Simulation summary

## bare GaN(101̄0) surface, reaction NH3(g) → NH2* + H* (dissociative adsorption; NH2 goes to the Sc atom and H to the N atom) at two bonded surface atoms (bare Sc and bare N), surface cell area 1.32 nm²
transition-state theory on RPBE//r2SCAN+rVV10 results
remark: r2SCAN+rVV10 missed its lab check on barriers
log10 of the rate coefficient in s⁻¹ for crossing the barrier out of the adsorbed state at 700 °C: 9.9
log10 of the rate coefficient in s⁻¹ for crossing the barrier out of the adsorbed state at 900 °C: 10.5
log10 of the rate coefficient in s⁻¹ for crossing the barrier out of the adsorbed state at 1100 °C: 10.9

## hydroxylated monoclinic HfO2(001), with 7.6 bridging OH per nm², surface Hf atom (bonded to 7 O; 1.4 Å below the adsorbate-free surface's top heavy atom) beside reacted XeF2 (split into Xe (with no bond to the surface) and 2 × F (on Hf)), coverage 0.95 per nm²
HSE06 ΔSCF on r2SCAN+rVV10 geometries results
remark: its lab check passed, but had no case like this; its calibration, in a metal, may not carry over; other products may be lower; less sure for a transition metal in a compound
Hf 4f7/2 core-level binding energy (CLBE, from the surface's pre-adsorption vacuum level, aligned to one measured peak): 21.12 eV

## gas-phase ion-pair formation e⁻ + GaPhCl2 → GaCl2⁻ + Ph⁺ + e⁻
CCSD(T)//ωB97X-D3(BJ) results
remark: not checked against measurements
thermodynamic threshold energy at 0 K: 8.92 eV

## otherwise H-passivated Si(001)-(2×1) surface, band of the Ge-B stretch of BH2 bonded to Ge and Si (mixed with the wag of BH2 bonded to Ge and Si; bend of SiH bonded to B and two Si; the higher in wavenumber of 2 such; one mode per cell) at the reacting site after the step BH3(g) → BH2* + H* (at the two atoms of one dimer (bare Si and bare Ge)), 2.4 nm² supercell
rev-vdW-DF2 results
remark: other bonds also changed, which the equation doesn't show; the product may have lower forms
ω_harm: 587 cm^-1

## Q³ α-cristobalite SiO₂(101) surface (4.9 SiOH nm⁻²), band of the Hf-C stretch of CH3 bonded to Hf (mixed with the torsion of OH bonded to Si; one mode per cell) at the reacting site after the step O-H* + Hf(MeCp)2Me(OMe) → O-Hf(MeCp)2Me* + MeOH, 1.6 nm² supercell
r2SCAN+rVV10 results
remark: not checked against measurements; the product may have lower forms
IR intensity per cell from the dynamic dipole normal to the surface: 8.1 km/mol

## initially bare NbN(100), after replacing 5.2 N per nm² by O, removal of one surface atom as NbO2(g), 0.78 nm² cell
r2SCAN+rVV10 results
remark: not checked against measurements; an upper bound; the slab may be too thin
removal energy at the easiest site found, with any ligands taken from the surface: 7.46 eV

## gallium zinc oxide (amorphous, 2 Ga per 1 Zn), O atom (bonded to 2 Ga and 1 Zn; 3.94 Å from the defect) at interstitial H (charge -1; as H on metal; nearest metals Ga at 1.6 Å, Ga at 3.3 Å, Ga at 3.4 Å, Ga at 3.5 Å and Ga at 3.5 Å)
r2SCAN results
remark: such values missed their lab check; a learned potential made the glass; usually not the lowest form at this charge
¹⁷O NMR quadrupolar coupling parameter C_Q: 5.74 MHz
electric-field-gradient (EFG) asymmetry η: 0.78

## Ir(CH₂CHCH)* on Si-terminated IrSi(011) (b < a < c) at a preadsorbed Si coverage of 15.3 nm⁻², 1.57 nm² surface supercell
r2SCAN+rVV10//rev-vdW-DF2 results
remark: the same calculation in rev-vdW-DF2 missed its lab check on clean surfaces; the surface itself rearranges; the layer is metastable
formation energy relative to Ir(s), CH₄(g) and H₂(g): 1.56 eV

## adsorbate-free Ir(111), band of the skeletal bend at CH bonded to two C and Ir (mixed with the bend of IrH bonded to 9 Ir; the 3rd highest in wavenumber of 3 such; 2 modes per cell) at the reacting site before the step C5H5* + H* → CpH (earlier: CpH dissociates at a bond to H), 1.0 nm² supercell
r2SCAN+rVV10 results
remark: such values missed their lab check in r2SCAN+rVV10
harmonic wavenumber of the lowest mode in the band: 403 cm^-1
max. harmonic freq. in the band: 426 cm^-1

## clean InP(110) surface, surface P atom (bonded to 3 In, and to O of the adsorbate; 0.2 Å below the adsorbate-free surface's top heavy atom; one of 2 alike) beside intact adsorbed RuO4, at a coverage of 0.68/nm²
r2SCAN+rVV10 results
remark: partly dissociated, with a bond stretched by over 18%; at best metastable, as a reacted form is lower
min. P-In bond distance: 2.53 Å
longest P–In bond length: 2.59 Å
r(P_surf–O_ads): 1.58 Å

## gallium phosphide, (N(P)–V(P)) defect complex, charge 0, spin 1/2, about C1 symmetry, nucleus: Ga with 4 P at 2.36 to 2.37 Å, 3.93 Å from the atom with the most spin
PBEsol on HSE06 geometries results
remark: this charge is never the stable one
site spin magnetisation (Voronoi-cell integration): 0.019 electrons

## polar orthorhombic (Pca21) ZrO2 with Al on 6.25% of the cation sites and compensating vacancies on 1.56% of the O sites, with the dopants filling adjacent cation planes in turn, normal to the polar phase's c axis, stress-free, Zr30Al2O63 cell, lowest unconstrained path found for polarization reversal in 32 formula units
r2SCAN results
remark: not checked against measurements
ferroelectric switching barrier: 25.2 meV per formula unit

## ordered Hf₀.₅Zr₀.₅O₂ (Pc), (La(Hf)–Hᵢ) defect complex, polar orthorhombic phase, Hf and Zr in alternate (001) planes, charge +1, spin 1/2, about C1 symmetry, nucleus: O with 1 O at 2.07 Å, 2 Hf at 2.20 to 2.25 Å and 2 Zr at 2.20 to 2.35 Å, 2.07 Å from the atom with the most spin
r2SCAN on HSE06 geometries results
remark: a lower, rearranged state exists
¹⁷O quadrupole coupling constant: -5.94 MHz
site spin magnetisation (Voronoi-cell integration): 0.387 electrons

## wurtzite AlN (P63mc), Hf on Al's site next to a vacancy of N, net spin 2 μB at charge 0 and 1 μB at charge -1
HSE06 results
remark: the carrier changes its orbital on the way; such barriers missed their lab check, and real ones can be far lower
Marcus electron-capture barrier, q = 0: 0.15 eV

## a-Si₃N₄ (4.3 F nm⁻², 4.3 NH nm⁻²), etch step (*N)2(*NH)SiF + H2O(g) → (*N)2SiF(OH)···*NH2 (H2O adding across the Si-N back bond (to *NH)), Si bound before reaction to one F (1.59 Å) and three N (1.69, 1.80 and 1.84 Å), 1.16 nm² in-plane cell
r2SCAN+rVV10 results
remark: this method missed its lab check on barriers; its edge-sharing tetrahedra may be unusually reactive; one patch of a glass that a learned potential made; one site of one small amorphous model; the surface is metastable, as it has a lower form
forward barrier from the adsorbed state: 1.91 eV
ETS (relative to separated reactants): 1.28 eV

## MgF₂(110), reaction Mg(NH2)2* → Mg vacancy + Mg(NH2)2(g) at a top Mg atom (originally bonded to 5 F), surface unit cell of 1.58 nm²
ωB97M-V//r2SCAN+rVV10 results
remark: not checked against measurements; a state may be metastable
E_des(etch product): 5.00 eV

## rhombohedral BaTiO3 (R3m), Fe on Ti's site
r2SCAN with HSE06 band edges results
remark: a further charge may be stable; this method missed its lab check
highest stable charge q: 3 e
minimum stable charge state: -2 e

## reaction Hf(CH3O)(MeCp)2(CH3)* → Hf(CH3O)(MeCp)2(CH2)* + H* on Hf/N-terminated HfN(100)
rev-vdW-DF2 results
remark: this method missed its lab check
activation energy from the adsorbed reactant: 1.10 eV
transition-state energy referenced to the vapor-phase reactant: -1.16 eV

## gaseous Ga(NCO)2, name: bis(isocyanato)gallium
G0W0@ωB97X-D3(BJ)//ωB97X-D3(BJ) results
remark: not checked against measurements
binding energy of occupied level 13, counted from the highest, with levels of like energy grouped: 34.1 eV

## non-polar Pbcn phase of Hf₀.₅Zr₀.₅O₂ with 6.25% of the cations replaced by Sr and 12.5% by Ta, zero external stress, random alloy modelled by one Hf₁₃Zr₁₃Ta₄Sr₂O₆₄ SQS
r2SCAN+rVV10 results
V per cation: 36.37 Å^3

## Se on S's site beside a vacancy of S in the same plane in free-standing monolayer 2H-MoS2
HSE06 results
remark: such sites, shapes and spins missed their lab check
total magnetic moment (spin only) in charge state +1: 1 μ_B
nearest-neighbour Se–Mo distance in charge state +1: 2.50 Å
Bader charge of the Se atom in charge state +1: -0.46 e
total magnetic moment (spin only) in charge state 0: 0.0 μ_B
nearest-neighbour Se–Mo distance in charge state 0: 2.50 Å
Bader charge of the Se atom in charge state 0: -0.47 e

## O dangling bond (backed by three Hf) with added H near the interface of amorphous HfO2 on monolayer MoS2, 1.5 angstroms inside the HfO₂ (amorphous) from interface 2
r2SCAN+rVV10 results
remark: one site in one model; a lower structure may be missing; not checked against measurements
binding energy Eb referenced to an isolated H atom, positive for a bound state, with the defect charge unchanged at 0: 4.82 eV
binding energy (positive if bound) relative to a free H atom, Fermi level at mid-gap of monolayer MoS₂: 4.06 eV
energy to remove the bound H as a free atom, with EF at the CBM of monolayer MoS₂: 3.20 eV

## Al₀.₂₅Ga₀.₇₅N capped with SiO₂ on its polar surfaces, Ga atom (bonded to 3 N at 2.17 to 2.27 Å; 0.0 Å from the defect's centre; 0.2 Å into the Al0.25Ga0.75N from the interface at the metal face (0001) of Al0.25Ga0.75N) at a Ga dangling bond (backed by three N) (charge -1; 0.2 Å into the Al0.25Ga0.75N from the interface at the metal face (0001) of Al0.25Ga0.75N) in a stack
HSE06 ΔSCF results
remark: atoms' shifts narrowly missed their lab check; one small model of the interface
XPS binding-energy shift of Ga 2p from the same atom's defect-free value: -1.50 eV

## a-In–Ga–Zn–O with cation ratio In:Ga:Zn = 4:1:1, In atom (bonded to 5 O; to 6 O without the defect; 2.18 Å from the defect) at an O vacancy with one H 2.9 Å away (charge -1; as H on metal; the missing O was bonded to 3 In and 1 Zn; the metals nearest to the vacant site are In at 1.9 Å, In at 2.1 Å, Zn at 2.2 Å, In at 2.2 Å and In at 3.6 Å)
r2SCAN results
remark: such values missed their lab check, which had only other elements; a learned potential made the glass; it may ionize in a larger cell; metals trap two of the electrons, and in HSE06 such forms are almost never as stable as charge +1
C_Q(¹¹⁵In): 197 MHz
electric-field-gradient (EFG) asymmetry η: 0.66